Computed values

PBEsol on HSE06 geometries predicts that a Si_i center in Si (charge +1, spin 1/2, about C3v symmetry, nucleus: Si with 4 Si at 2.35 to 2.38 Å, 3.06 Å from the atom with the most spin, mean of 3 alike) (remark: this charge is never the stable one; the isotropic part lacks core polarization) has a ²⁹Si isotropic hyperfine coupling constant of -13.0 MHz and an A_dip(²⁹Si) (A∥ = A_iso + 2A_dip) of -1.50 MHz.